According to PBEsol + Boltzmann transport, Si-terminated C54 TiSi2(011) with a flat, clean surface (cut with its top layer 1.04 Å above the next (Si) layer, primitive surface cell, with a the shortest axis and c the longest) (remark: the same calculation in r2SCAN missed its lab check on pure metals) has a 1 - p (0 for a specular surface) of 0.339, a surface-scattering contribution to the resistivity–thickness product per surface, thick-film limit, averaged over current directions of 8.21 μΩ cm nm, an excess resistivity × film thickness per surface, thick-film limit, for current flow along [100] of 4.25 μΩ cm nm, an excess resistivity × film thickness per surface, thick-film limit, for current flow along [011̄] of 12.16 μΩ cm nm, a 1 - p, unrelaxed (0 for a specular surface) of 0.292 and a (ρ − ρ_bulk)·d per surface of a thick film in the fully diffuse limit of 24.25 μΩ cm nm.

According to PBEsol ΔSCF on r2SCAN+rVV10 geometries, a C atom (in C2H6Si; bonded to 3 H and Si) of the adsorbed product of the step SiMe3* → SiMe2* + Me* (earlier: SiMe3(NMe2) dissociates at its bond to NMe2) on bare Ru(0001) slab (areal coverage of 0.99 per square nanometer) (remark: not checked against measurements; the product may have lower forms) has a C 1s core-electron binding energy shift (ΔCEBE) from C with 3 H and one Si as bonded neighbours in an isolated DMATMS molecule, adsorbate-free work function added of -0.64 eV.